DFT results

Calculations on a complex of the H interstitial and Al at the Si position (Hᵢ–Al_Si) in ZrSiO₄ (zirconium silicate) (I4₁/amd) (charge 0, C1 symmetry, local vibrational mode: the 3rd highest of 4, a bend or wag of H across its bond to O, in a phonon gap) with RPBE at r2SCAN's lattice (remark: its lab check passed, but had no case like this) yield a harmonic wavenumber of 784 cm-1.
With rev-vdW-DF2, we obtain for the band of the skeletal bend at CH bonded to two C and Hf (the lower in wavenumber of 2 such; 2 modes per cell) at the reacting site after the step O-Hf(C5H5)(NMe2)(OH)* + H2O → O-Hf(C5H5)(OH)2* + HNMe2 (earlier: HfCp(NMe2)3 binds at O-H and loses NMe2 as HNMe2, then H2O replaces the grafted group's NMe2 with OH, releasing HNMe2) on α-cristobalite SiO2(101) with 4.9 single silanols per nm² (1.6 nm² cell) (remark: such values missed their lab check in r2SCAN+rVV10; the product may have lower forms) a harmonic wavenumber (intensity-weighted mean) of 607 cm-1.
Calculations on the band of the N-C stretch of CH3 bonded to N (mixed with the C-C stretch of CH3 bonded to C; the lower in wavenumber of 2 such; one mode per cell) at the reacting site before the step N-Hf(NH2)(NEtMe)2* + NH3 → N-Hf(NH2)2(NEtMe)* + HNEtMe (earlier: Hf(NEtMe)4 binds at N-H and loses NEtMe as HNEtMe, then NH3 replaces the grafted group's NEtMe with NH2, releasing HNEtMe) on β-phase Si₃N₄ (0001) surface with areal densities of 6.0 NH₂/nm² and 6.0 NH/nm² (1.5 nm² surface cell) with r2SCAN+rVV10 (remark: such values missed their lab check in r2SCAN+rVV10) yield a harmonic wavenumber of 1002 cm-1.
With DFT (r2SCAN), we obtain for C at the O position (C_O) in HfO₂ (hafnium oxide) (Pca2₁) (charge +2, at a 4-fold site of O, C1 symmetry, local vibrational mode: the 2nd highest of 2, an asymmetric O-C-Hf stretch) (remark: its lab check passed, but had no case like this; may lie within the host's longitudinal optical band) a harmonic wavenumber of 827 cm-1, a harmonic wavenumber (¹³C in place of ¹²C at the defect's C) of 805 cm-1 and a harmonic wavenumber (¹⁸O in place of ¹⁶O at an O 1.51 Å from the defect's C) of 821 cm-1.
Calculations on the band of the wag of CH2 bonded to C and two Ru (the lower in wavenumber of 2 such; one mode per cell) at the reacting site after the step Et* → CH2=CH2* + H* (earlier: Et is adsorbed alone) on pristine Ru(0001) (1.0 nm² surface cell) with r2SCAN+rVV10 (remark: such values missed their lab check in r2SCAN+rVV10; the product may have lower forms) yield a harmonic wavenumber of 1052 cm-1 and a harmonic wavenumber with D in place of H of 759 cm-1.
With r2SCAN+rVV10, we obtain for the band of the symmetric Mo-O stretch of O bonded to Mo (one mode per cell) at the reacting site before the step O-MoO2Cl* + H2O → O-MoO2(OH)* + HCl (earlier: MoO2Cl2 binds at O-H and loses Cl as HCl) on amorphous InGaZnO₄ surface with 6.9 OH groups per nm² (1.2 nm² surface cell) (remark: such values missed their lab check in r2SCAN+rVV10; one small patch, and a learned potential made the glass) a harmonic wavenumber of 986 cm-1 and a harmonic wavenumber with D in place of H of 986 cm-1.
With RPBE at r2SCAN's lattice, we obtain for a complex of Y at the Zr position and Si at the Zr position (Y_Zr–Si_Zr) in monoclinic zirconia (P2₁/c) (charge -1, C1 symmetry, local vibrational mode: the 3rd highest of 3, mainly a stretch of O-Si) (remark: its lab check passed, but had no case like this; may lie within the host's longitudinal optical band) a harmonic wavenumber of 819 cm-1.
Calculations on a complex of the H interstitial and S at the P position (Hᵢ–S_P) in GaP (gallium phosphide) (charge 0, C3v symmetry, local vibrational mode: the 2nd highest of 3 found about its light atoms, a bend or wag of H across its bond to Ga, 2-fold degenerate) with PBEsol at r2SCAN's lattice yield a harmonic wavenumber (64-site cell, one k-point) of 727 cm-1.
With r2SCAN+rVV10, we obtain for the band of the skeletal bend at C bonded to Mo and O (mixed with the skeletal bend at Mo bonded to three Al and five C; the highest in wavenumber of 4 such; 3 modes per cell) at the reacting site after the step Mo(CO)6 → Mo(CO)5* + CO* on pristine Al(111) (1.1 nm² surface cell) (remark: such values missed their lab check in r2SCAN+rVV10; the product may have lower forms) a harmonic wavenumber (intensity-weighted mean) of 602 cm-1.
With RPBE at r2SCAN's lattice, we obtain for a complex of the O self-interstitial and Zr at the Y position (Oᵢ–Zr_Y) in cubic yttrium oxide (charge -2, C1 symmetry, local vibrational mode: the 2nd highest of 2) (remark: its lab check passed, but had no case like this; may lie within the host's longitudinal optical band) a harmonic wavenumber of 619 cm-1.
With RPBE at r2SCAN's lattice, we obtain for the O interstitial (Oᵢ) in InP (indium phosphide) (charge 0, C1 but nearly Cs symmetry, local vibrational mode: the highest of 5 found about its light atoms, mainly a stretch of P-O) (remark: the defect has a further local mode, which wasn't calculated) a harmonic wavenumber (64-site cell, one k-point) of 915 cm-1.
With rev-vdW-DF2, we obtain for the band of the bend of OH bonded to two Al and Hf (mixed with the bend of OH bonded to two Al; the lower in wavenumber of 2 such; 2 modes per cell) at the reacting site before the step O-H* + (O)2HfCl2* → (O)3HfCl* + HCl (earlier: HfCl4 binds at O-H and loses Cl as HCl, then the grafted group loses Cl as HCl to another O-H) on hydroxylated (0001) surface of α-Al₂O₃ at a bridging OH coverage of 15.3 nm⁻² (1.4 nm² surface cell) (remark: such values missed their lab check in r2SCAN+rVV10) a harmonic wavenumber (intensity-weighted mean) of 746 cm-1.
With rev-vdW-DF2, we obtain for the band of the Ru-C stretch of CH bonded to two C and Ru (one mode per cell) at the reacting site after the step RuCp2 → C10H9Ru* + H* (RuCp2 dissociates at a C-H bond of a ring) on Ir(111) covered by a quarter monolayer of fcc-hollow O in a (2×2) structure (1.0 nm² surface cell) (remark: such values missed their lab check in r2SCAN+rVV10; the product may have lower forms) a harmonic wavenumber of 421 cm-1.
With DFT (r2SCAN), we obtain for a complex of Re at the W position and N at the Se position (Re_W–N_Se) in 2H-tungsten diselenide (P6₃/mmc) (2H polytype, at the measured lattice, charge 0, Cs symmetry, local vibrational mode: the 4th highest of 4, mostly of atoms other than the defect's N, in a phonon gap) (remark: its lab check passed, but had no case like this) a harmonic wavenumber of 167 cm-1.
Calculations on Be on Ga's site next to Si on Ga's site in beta-Ga2O3 (C2/m) (charge 0, at a 4-fold site of Ga, C1 symmetry, local vibrational mode: the 3rd highest of 4) with PBEsol at r2SCAN's lattice (remark: its lab check passed, but had no case like this; may lie within the host's longitudinal optical band) yield a harmonic wavenumber of 807 cm-1.
With hybrid DFT (HSE06), we obtain for a complex of Ti at the Mo position and O at the S position (Ti_Mo–O_S) in molybdenite (molybdenum disulfide) (P6₃/mmc) (2H polytype, at the measured lattice, charge -2, Cs symmetry, local vibrational mode: the highest of 3) a harmonic wavenumber of 560 cm-1.
Calculations on a complex of O at the C position and O at the C position (O_C–O_C) in 4H-silicon carbide (4H polytype, charge -1, C1 symmetry, further mode above the host's phonon bands: the only one, largest on a C with 4 Si as neighbours) with DFT (r2SCAN) yield a harmonic wavenumber of 995 cm-1.
Calculations on the band of the Si-H stretch of SiH bonded to three Si (one mode per cell) at the reacting site before the step Si-H* + B2H6 → Si-B2H5* + H2 on H–Si(100)(2×1) with one Si–H bond per dimer atom (1.2 nm² surface cell) with DFT-PBEsol yield a harmonic wavenumber of 2095 cm-1.
Calculations on the band of the rock of SH2 bonded to Zn (mixed with the wag of SH2 bonded to Zn; 3 modes per cell) at the reacting site before the step S-H* + MoO2Cl2 → S-MoO2Cl* + HCl on zincblende ZnS(110) surface with one H₂S adsorbed per surface Zn atom and 1/3 of the molecules dissociated to SH + H (1.2 nm² surface cell) with r2SCAN+rVV10 yield a harmonic wavenumber (intensity-weighted mean) of 601 cm-1 and a harmonic wavenumber with D in place of H of 431 cm-1.
Calculations on a complex of Mg at the Ga position and Ge at the Ga position (Mg_Ga–Ge_Ga) in GaN (gallium nitride) (charge 0, C1 symmetry, local vibrational mode: the highest of 4, mostly of atoms other than the defect's Mg) with RPBE at r2SCAN's lattice (remark: may lie within the host's longitudinal optical band) yield a harmonic wavenumber of 742 cm-1.
Calculations on the band of the bend of NH bonded to C and two Mo (mixed with the bend of CH bonded to two C and two Mo; the highest in wavenumber of 3 such; one mode per cell) at the reacting site after the step aniline → NHPh* + H* (aniline dissociates at a bond to H) on bare Mo(110) (1.1 nm² cell) with DFT-PBEsol (remark: such values missed their lab check in r2SCAN+rVV10; the product may have lower forms) yield a harmonic wavenumber of 1112 cm-1.